First-principles data

crystal	system	functional	remark	0 K thermochemical limit for the reaction [eV]
gas-phase dissociative electron attachment e⁻ + B(allyl)Cl2 → BCl2 + allyl⁻	-	r2SCAN-D4//ωB97X-D3(BJ)	not checked against measurements	3.03
the gas-phase dissociative electron attachment e⁻ + MnH(CO) → Mn(CO)⁻ + H	-	ωB97M-V//ωB97X-D3(BJ)	not checked against measurements; spin-contaminated	1.99
I⁺ fragment ion production via e⁻ + VI3 → VI2 + I⁺ + 2e⁻ in the gas phase	-	PBE0-D3(BJ)//ωB97X-D3(BJ)	not checked against measurements; includes a large, rough spin-orbit shift	12.47
the gas-phase dissociative ionization e⁻ + SO(OH)2 → SO(OH)⁺ + OH + 2 e⁻	parent molecule: sulfurous acid	ωB97M-V//ωB97X-D3(BJ)	not checked against measurements	11.89
gas-phase dissociative electron attachment e⁻ + ZrF4(py) → ZrF3(py)⁻ (rearranged) + F	py: pyridine	PBE0-D3(BJ)//ωB97X-D3(BJ)	not checked against measurements	4.76
ionizing electron–VO2(OH) collision in the gas phase that yields the VO2 cation, a neutral OH fragment and 2 free electrons	-	ωB97M-V//ωB97X-D3(BJ)	not checked against measurements	13.23
gas-phase dissociative electron attachment e⁻ + Hf(NMe2)3(NEtMe) → Hf(NMe2)3 + NEtMe⁻	-	ωB97M-V//ωB97X-D3(BJ)	not checked against measurements	3.60
the gas-phase dissociative ionization e⁻ + ClO3 → ClO2 + O⁺ + 2 e⁻	-	CCSD(T)//ωB97X-D3(BJ)	not checked against measurements	15.01